At the r2SCAN level, K2B11C (P4mm, no. 99) shows a contribution of boron p states to the DOS at the Fermi energy of 0.122 per eV per atom of any kind.

At the r2SCAN level, Y2BeB3 (P6/mmm, no. 191) shows a contribution of boron p states to the DOS at the Fermi energy of 0.086 per eV per atom of any kind.

At the r2SCAN level, Mo2RuB2 (Pnnm, no. 58) shows a contribution of boron p states to the DOS at the Fermi energy of 0.043 per eV per atom of any kind.

According to r2SCAN, ReB2 (R-3m, no. 166) has a contribution of boron p states to the DOS at the Fermi energy of 0.044 per eV per atom of any kind.

According to r2SCAN, MgRuB (Fddd, no. 70) has a contribution of boron p states to the DOS at the Fermi energy of 0.042 per eV per atom of any kind.